compound; symmetry; functional; remark; E_form [eV atom⁻¹]
Ti3Se4Te2; P3m1, no. 156; HSE06+D3(BJ); -; -1.1
MgHg4SeTe4; Imm2; PET-OMAD-S (machine-learned potential); -; -0.3
MgMn3Se3Te; P3m1, no. 156; DFT-LDA; "not the ground state; doubtful: it includes the strain energy of another functional's geometry"; -0.1
Ca3Sb2S4Te2; R-3m, no. 166; TPSS; doubtful: it includes the strain energy of another functional's geometry; -1.3
Ru2CoAl3; P-3m1, no. 164; r²SCAN; -; -0.7
W3V; Cmmm, no. 65; RPA@r2SCAN; -; -0.1
NbPdGa; P-6m2; SG4; -; -0.5
Ir2Al2Ge; P-3m1, no. 164; MACE-MPA-0 (machine-learned potential); -; -0.6
LiSnGaF6; P312, no. 149; LAK; doubtful: it includes the strain energy of another functional's geometry; -2.9
InAlGa2S6; Cm, no. 8; rMS-RPBEl; -; -0.6
Al2GeSi; Cm, no. 8; WC; -; 0.1
Cu7Ga; Fm-3m, no. 225; GGA-PBEsol; -; -0.1